a perfect crystal of fcc Cu, pulled normal to (22-1) at 0 K with the lateral lattice held and no shear, in its smallest cell, which allows no slip, tension positive
functional: RPBE
normal stress at 18% strain: 16.9 GPa
normal stress at 21% strain: 17.3 GPa
normal stress at 24% strain: 17.5 GPa
normal stress at 24.75% strain: 17.5 GPa
normal stress at 25.5% strain: 17.5 GPa
normal stress at 27% strain: 17.4 GPa